Ru3Se8 (R-3) / r2SCAN meta-GGA / mean net atomic charge of Ru from Bader analysis: 0.45 e / mean net atomic charge of Se from Bader analysis: -0.17 e
BaGa2Sn2 (I4/mmm) / r2SCAN meta-GGA / N(E_F) including spin-orbit coupling: 0.34 per eV per atom